Computed values

Sc–V<sub>O</sub>–Al complex (threefold O site) in 4.4-nm-thick HfO<sub>2</sub> on 3.58-nm-thick SiO<sub>2</sub> by VASP (HSE06 single points, Freysoldt) => binding energy 2.02 eV, memory window 2.65 V, log10 of the retention time in s 5.79, log10 of the erase time in s -3.77